Computed values

Crystal; Symmetry; Case; Theory; Modulus of rigidity [GPa]; Young's modulus of elasticity [GPa]
CaPt intermetallic; Cmcm; nonmagnetic calculation; DFT-r2SCAN; 29; 77
Li3Sc2Mg2B2; P-6m2; -; DFT-r2SCAN; 25; 63
NaSbF₆; R-3; -; DFT-r2SCAN; 9.5; 21
K₄CaU₃O₁₂ (potassium calcium uranium oxide); Im-3m; -; DFT-r2SCAN; 55; 141